Computed values

bare copper(110), reaction Ru(EtCp)2 → C14H17Ru* + H* (by C-H scission; Ru(EtCp)2 = bis(ethylcyclopentadienyl)ruthenium), A = 1.08 nm² per cell | RPBE//r2SCAN+rVV10 (remark: r2SCAN+rVV10 missed its lab check on barriers) | transition-state energy relative to the separated reactants: 2.05 eV
bare ruthenium(0001), reaction Ru(tmm)(CO)3 → Ru(tmm)(CO)2* + CO* (Ru(tmm)(CO)3 = tricarbonyl(trimethylenemethane)ruthenium) at a full inhibitor layer of acetone (bound by acetone → C3H5O* + ½ H2; 4.4 per nm²), A = 1.57 nm² per cell | optB88-vdW//r2SCAN+rVV10 (remark: not checked against measurements; the inhibitors move aside, over an unknown barrier; the top may be a constrained point on the way into the layer) | transition-state energy relative to the separated reactants: -0.33 eV | ΔE_TS = E_TS(with inhibitor) − E_TS(without inhibitor), best site on each surface: 2.82 eV
bare tungsten(110), reaction HfCl4 → HfCl3* + Cl* at a full inhibitor layer of imidazole (bound by imidazole → C3H3N2* + ½ H2; 6.1 per nm²), A = 1.48 nm² per cell | rev-vdW-DF2//r2SCAN+rVV10 (remark: not checked against measurements; the inhibitors move aside, over an unknown barrier) | transition-state energy relative to the separated reactants: 0.71 eV | activation energy E_a referenced to the adsorbed state: 1.62 eV | ΔE_TS = E_TS(with inhibitor) − E_TS(without inhibitor), best site on each surface: 3.33 eV | energy change of reaction from isolated reactants to adsorbed products: 0.65 eV
aminated monoclinic HfO2(001), with 3.8 bridging NH2 and 3.8 bridging OH per nm², reaction N-H* + Ru(EtCp)2 → N-Ru(EtCp)* + EtCpH (Ru(EtCp)2 = bis(ethylcyclopentadienyl)ruthenium), 1.06 nm² cell | r2SCAN+rVV10 (remark: this method missed its lab check on barriers; the slab has a lower form) | transition-state energy relative to the separated reactants: 1.58 eV
bare (100) face of TiN, reaction SiH3(NSi2H6) → SiH2(NSi2H6)* + H* at a full inhibitor layer of aniline (bound by aniline → C6H6N* + ½ H2; 4.5 per nm²), A = 1.78 nm² per cell | rev-vdW-DF2//r2SCAN+rVV10 (remark: not checked against measurements) | transition-state energy relative to the separated reactants: 1.58 eV | ΔE_TS = E_TS(with inhibitor) − E_TS(without inhibitor), best site on each surface: 2.06 eV | energy change of reaction from isolated reactants to adsorbed products: 1.55 eV
methylated amorphous SiO2 (a model of SiOCH), with 2.8 Si-CH3 and 1.4 OH per nm², reaction O-[C3H9Si]* + Mn(iPr-amd)2 → O-Mn(iPr-amd)* + [C3H9Si]iPr-amd (Mn(iPr-amd)2 = bis(N,N'-diisopropylacetamidinato)manganese) at a full inhibitor layer of (dimethylamino)trimethylsilane (bound by SiMe3(NMe2) + H* → SiC3H9* + C2H7N; 0.7 per nm²), 1.45 nm² cell | r2SCAN+rVV10 (remark: not checked against measurements; one patch of a glass that a learned potential made; the slab may have a lower form) | transition-state energy relative to the separated reactants: 1.11 eV | activation energy E_a referenced to the adsorbed state: 2.08 eV | energy change of reaction from isolated reactants to adsorbed products: -0.19 eV | reaction energy including product desorption, relative to the separated reactants: 1.14 eV